DFT results

HfMg$_4$N$_{12}$Ta$_7$ (space group P$\bar{3}$1m, trigonal) by r2SCAN meta-GGA -> energy of formation -1.46 eV/atom
CaHg$_8$Mg$_8$Se$_{32}$Zn$_{15}$ (space group P$\bar{4}$, tetragonal) by HSEsol -> energy of formation -0.88 eV/atom